Within HSE, ZnBiP (space group I212121) is found to have a Θ$_{D}$ (elastic) of 231.8 K. SrSbAs (space group P3m1) (keeping the BaSbAs lattice) was studied in WC, where its electronic density of states near the Fermi level (within about 0.2 eV) equals 0.269 states/eV per atom.